Computed values

NH4SbCl6 (C2/c)
functional: r²SCAN+rVV10
electrons per atom (filled shells, N 2p): 4.2
band centre from the valence band top (filled shells, N 2p): -7.42 eV
electrons per atom (filled shells, H 1s): 0.4
band centre from the valence band top (filled shells, H 1s): -7.42 eV
electrons per atom (filled shells, Sb 5s): 1.3
band centre from the valence band top (filled shells, Sb 5s): -10.13 eV

tetragonal Rh5IrPt2 (I4/mmm, no. 139)
functional: r2SCAN
electrons per atom (filled shells, Rh 4d): 8.1
band centre from the Fermi level (filled shells, Rh 4d): -3.13 eV
electrons per atom (filled shells, Ir 5d): 7.7
band centre from the Fermi level (filled shells, Ir 5d): -3.78 eV
electrons per atom (filled shells, Pt 5d): 8.9
band centre from the Fermi level (filled shells, Pt 5d): -3.76 eV

monoclinic KTl3Np2Te6 (C2/m, no. 12)
functional: r²SCAN+rVV10
electrons per atom (filled shells, K 3p): 6.0
band centre from the Fermi level (filled shells, K 3p): -13.94 eV
electrons per atom (filled shells, Tl 6s): 1.8
band centre from the Fermi level (filled shells, Tl 6s): -4.88 eV
electrons per atom (filled shells, Tl 6p): 1.2
electrons per atom (filled shells, Np 6d): 2.2

monoclinic Rb2Ra2O3 (C2/m, no. 12)
functional: r²SCAN+rVV10
electrons per atom (filled shells, Rb 4p): 6.0
band centre from the valence band top (filled shells, Rb 4p): -11.12 eV
electrons per atom (filled shells, O 2p): 5.4
band centre from the valence band top (filled shells, O 2p): -0.97 eV

Rb2NaCrI6 (C2/m)
functional: r²SCAN+U+rVV10
electrons per atom (filled shells, Rb 4p): 6.0
band centre from the valence band top (filled shells, Rb 4p): -10.21 eV
electrons per atom (filled shells, Cr 3d): 4.7
band centre from the valence band top (filled shells, Cr 3d): -2.21 eV
electrons per atom (filled shells, I 5p): 5.5
band centre from the valence band top (filled shells, I 5p): -1.42 eV

trigonal BaRuPoO6 (P312, no. 149)
functional: r2SCAN
electrons per atom (filled shells, Ba 5p): 5.9
band centre from the valence band top (filled shells, Ba 5p): -11.09 eV
electrons per atom (filled shells, Ru 4d): 5.5
band centre from the valence band top (filled shells, Ru 4d): -4.20 eV
electrons per atom (filled shells, Po 6p): 1.5
band centre from the valence band top (filled shells, Po 6p): -5.27 eV

Mn2Ga2Si (P-3m1)
functional: r2SCAN
electrons per atom (filled shells, Si 3p): 2.8
band centre from the Fermi level (filled shells, Si 3p): -3.96 eV

tetragonal La3YAl4 (P4/mmm, no. 123)
functional: r2SCAN
electrons per atom (filled shells, La 5d): 2.3
band centre from the Fermi level (filled shells, La 5d): -1.91 eV
electrons per atom (filled shells, La 4f): 0.2
band centre from the Fermi level (filled shells, La 4f): -1.05 eV
electrons per atom (filled shells, Y 4d): 2.2
band centre from the Fermi level (filled shells, Y 4d): -2.08 eV

cubic Eu3InO (Pm-3m, no. 221)
functional: r²SCAN+rVV10
electrons per atom (filled shells, In 5p): 2.1
band centre from the Fermi level (filled shells, In 5p): -0.99 eV
electrons per atom (filled shells, O 2p): 4.8
band centre from the Fermi level (filled shells, O 2p): -4.67 eV

monoclinic Ti2Rh2SbAs (Pm, no. 6)
functional: r2SCAN
electrons per atom (filled shells, Sb 5p): 3.7
band centre from the valence band top (filled shells, Sb 5p): -3.53 eV
electrons per atom (filled shells, As 4s): 1.6
band centre from the valence band top (filled shells, As 4s): -11.57 eV
electrons per atom (filled shells, As 4p): 3.8
band centre from the valence band top (filled shells, As 4p): -3.68 eV

monoclinic ZnVO3F (P21/m, no. 11)
functional: r2SCAN
electrons per atom (filled shells, Zn 3d): 9.9
band centre from the valence band top (filled shells, Zn 3d): -3.94 eV
electrons per atom (filled shells, V 3d): 2.9
band centre from the valence band top (filled shells, V 3d): -3.32 eV
electrons per atom (filled shells, O 2p): 4.8
band centre from the valence band top (filled shells, O 2p): -2.43 eV

triclinic C9H9BrN2O4 (P-1, no. 2)
functional: r²SCAN+rVV10
electrons per atom (filled shells, C 2p): 2.5
band centre from the valence band top (filled shells, C 2p): -5.55 eV
electrons per atom (filled shells, H 1s): 0.6
band centre from the valence band top (filled shells, H 1s): -6.86 eV
electrons per atom (filled shells, O 2p): 4.7
band centre from the valence band top (filled shells, O 2p): -3.68 eV

TaNiTe2 (Pmna)
functional: r²SCAN+rVV10
electrons per atom (filled shells, Ni 3d): 8.9
band centre from the Fermi level (filled shells, Ni 3d): -2.33 eV
electrons per atom (filled shells, Ta 5d): 4.2
band centre from the Fermi level (filled shells, Ta 5d): -2.93 eV
electrons per atom (filled shells, Te 5s): 1.8
band centre from the Fermi level (filled shells, Te 5s): -11.88 eV

TiIrPdAl (F-43m)
functional: r2SCAN
electrons per atom (filled shells, Ti 3d): 2.8
band centre from the Fermi level (filled shells, Ti 3d): -2.98 eV
electrons per atom (filled shells, Ir 5d): 8.1
band centre from the Fermi level (filled shells, Ir 5d): -3.53 eV
electrons per atom (filled shells, Pd 4d): 9.3
band centre from the Fermi level (filled shells, Pd 4d): -4.18 eV

trigonal Ac2SeS2 (P-3m1, no. 164)
functional: r²SCAN+rVV10
electrons per atom (filled shells, Ac 6d): 1.7
electrons per atom (filled shells, Ac 5f): 0.5
band centre from the valence band top (filled shells, Ac 5f): -2.22 eV
electrons per atom (filled shells, Se 4p): 4.7
band centre from the valence band top (filled shells, Se 4p): -1.32 eV
electrons per atom (filled shells, S 3p): 4.6

trigonal Na2Ni(SeO3)2 (P-3, no. 147)
functional: r²SCAN+U
electrons per atom (filled shells, Ni 3d): 8.2
band centre from the valence band top (filled shells, Ni 3d): -2.56 eV
electrons per atom (filled shells, Se 4p): 2.2
band centre from the valence band top (filled shells, Se 4p): -4.98 eV
electrons per atom (filled shells, O 2p): 5.0
band centre from the valence band top (filled shells, O 2p): -2.74 eV

monoclinic CuZn2In (P21/m, no. 11)
functional: r2SCAN
electrons per atom (filled shells, In 5p): 2.9
band centre from the Fermi level (filled shells, In 5p): -3.78 eV

orthorhombic SrHfS3 (Pmc21, no. 26)
functional: r2SCAN
electrons per atom (filled shells, Hf 5d): 2.7
electrons per atom (filled shells, S 3p): 4.9
band centre from the valence band top (filled shells, S 3p): -2.27 eV

Rb2EuGaSi4O12 (C2/c)
functional: r2SCAN
electrons per atom (filled shells, Rb 4p): 6.0
band centre from the valence band top (filled shells, Rb 4p): -9.21 eV
electrons per atom (filled shells, Eu 5d): 1.1
band centre from the valence band top (filled shells, Eu 5d): -2.92 eV
electrons per atom (filled shells, Eu 4f): 6.2
band centre from the valence band top (filled shells, Eu 4f): -0.75 eV

orthorhombic La3AsO7 (Cmcm, no. 63)
functional: r2SCAN
electrons per atom (filled shells, La 5d): 1.1
band centre from the valence band top (filled shells, La 5d): -2.22 eV
electrons per atom (filled shells, La 4f): 0.2
band centre from the valence band top (filled shells, La 4f): -1.28 eV
electrons per atom (filled shells, As 4s): 0.8
band centre from the valence band top (filled shells, As 4s): -8.64 eV

monoclinic NH4NaMnP2O7·3H2O (Cc, no. 9)
functional: r²SCAN+U
electrons per atom (filled shells, Mn 3d): 5.2
band centre from the valence band top (filled shells, Mn 3d): -1.89 eV
electrons per atom (filled shells, P 3p): 1.1
band centre from the valence band top (filled shells, P 3p): -6.11 eV
electrons per atom (filled shells, O 2p): 5.1
band centre from the valence band top (filled shells, O 2p): -4.12 eV

monoclinic Zr6TiIn5 (P2/m, no. 10)
functional: r2SCAN
electrons per atom (filled shells, In 5p): 2.3
band centre from the Fermi level (filled shells, In 5p): -2.52 eV

Rb2Ac2USe6 (C2/m)
functional: r²SCAN+rVV10
electrons per atom (filled shells, Rb 4p): 6.0
band centre from the valence band top (filled shells, Rb 4p): -10.97 eV
electrons per atom (filled shells, Ac 6d): 1.8
electrons per atom (filled shells, Ac 5f): 0.4
band centre from the valence band top (filled shells, Ac 5f): -2.55 eV
electrons per atom (filled shells, U 6d): 2.3

tetragonal TaNb14Ge (P4/mmm, no. 123)
functional: r2SCAN
electrons per atom (filled shells, Ta 5d): 3.9
band centre from the Fermi level (filled shells, Ta 5d): -1.75 eV
electrons per atom (filled shells, Nb 4d): 4.2
band centre from the Fermi level (filled shells, Nb 4d): -1.73 eV
electrons per atom (filled shells, Ge 4s): 1.3
band centre from the Fermi level (filled shells, Ge 4s): -9.35 eV